Computed values

[CCSD(T)//ωB97X-D3(BJ)] gas-phase dissociation Y(OMe)2 → Y(OMe) + OCH3 (remark: not checked against measurements): D_0 = 4.35 eV